According to revTPSS, Hf4NbN4 (I4/m) (remark: doubtful: it includes the strain energy of another functional's geometry) has a heat of formation of -1.63 eV per atom.

According to vdW-DF-C09, AgGaSe4Zn2 (Pm) has a heat of formation of -0.43 eV per atom.

According to mBEEF, KAsS3 (Immm) (remark: doubtful: it includes the strain energy of another functional's geometry) has a heat of formation of -0.60 eV per atom.

According to LDA, AuZr3 (P4/mmm) (remark: doubtful: it includes the strain energy of another functional's geometry) has a heat of formation of -0.31 eV per atom.

According to MS0, CSe2 (Cmce) (remark: doubtful: it includes the strain energy of another functional's geometry) has a heat of formation of 0.77 eV per atom.

According to PBEsol, Nb3WO6 (R3) has a heat of formation of -2.11 eV per atom.

At the r2SCAN+D3(BJ) level, HfSnS4 (C2/m) shows a heat of formation of -1.18 eV per atom.

At the r²SCAN level, Mg3Pb3S2Se4 (Cm) shows a heat of formation of -0.99 eV per atom.

According to optB88-vdW, I6K2Te (R-3) has a heat of formation of -1.16 eV per atom.

At the N12 level, BeHg5S3Se3 (P3m1) shows a heat of formation of -0.16 eV per atom.

At the LDA level, Cs2PdSe2 (Immm) (remark: doubtful: it includes the strain energy of another functional's geometry) shows a heat of formation of -0.93 eV per atom.

According to HSE06, ZnSb4Te7 (P-3m1) (remark: doubtful: it includes the strain energy of another functional's geometry) has a heat of formation of -0.15 eV per atom.

According to PBEsol, AuNiSi2Zr (I-4m2) has a heat of formation of -0.61 eV per atom.

According to PET-MAD-S 1.6 (machine-learned potential), Ba4CdZn (P4/nmm) has a heat of formation of -0.20 eV per atom.

According to r²SCAN, CHf2Pb MAX phase has a heat of formation of -0.77 eV per atom.

At the PBEsol level, Ca2O6SrU (R-3) shows a heat of formation of -3.14 eV per atom.